DFT results

GaHfMgRh [F-43m] | HSE06 | formation energy: -0.61 eV per atom
IrPd3 [Pm-3m] | PBEsol | formation energy: 0.14 eV per atom
CoGaIrSc [F-43m] | PBEsol | formation energy: -0.63 eV per atom
HfNSTi [R3m] | r2SCAN+rVV10 | formation energy: -1.78 eV per atom